According to B3LYP, rock-salt AgCl ((111) in-plane biaxial strain of +2.4%, no out-of-plane cell relaxation) has a theoretical smallest direct gap of 4.699 eV. Experiment gives unstrained AgCl (Fm-3m) a smallest direct gap of 5.15 eV (single crystal, direct transition at zone centre). According to PBE, La₂BiAl₃S₉ (Cmmm, no. 65) (at a pressure of 6 GPa) has a volume of 19.2 Å³/atom.